{"formula": "amorphous In2O3", "case": "S on O's site, mean over sites", "xc": "HSE06 hybrid DFT", "remark": "this method failed its lab check; a learned potential made the glass; often metastable", "ε(+2/+1) − E_v [eV]": 2.54, "E_c − ε(+2/+1) [eV]": -0.42}
{"formula": "amorphous (SiO2)0.837(Al2O3)0.163", "xc": "r2SCAN+rVV10", "remark": "a learned potential made the glass", "material density [g/cm3]": 2.38}